Task: estimate the AM05 result for LuNi$_2$ (space group #227) (at the lattice parameters of ScNi$_2$).
Answer: magnetization M 0.00 Bohr magnetons per atom

Task: estimate the rev-vdW-DF2 result for 1T-HfTe$_2$ (+0.8% uniaxial strain parallel to [11$\bar{2}$0]).
Answer: calculated band gap E$_g$ 0.00 eV